DFT results

| Compound | Symmetry | Case | Method | Density of states within about 0.2 eV of the Fermi energy [states/eV per atom] | E_strained − E_unstrained [meV per atom] | Mean in-plane normal stress in the tension-positive convention [GPa] |
|---|---|---|---|---|---|---|
| Sc4CoCu2Ga | R-3m | -1.2% biaxial strain parallel to (10-10) | PBEsol | 0.620 | 2.614 | -2.135 |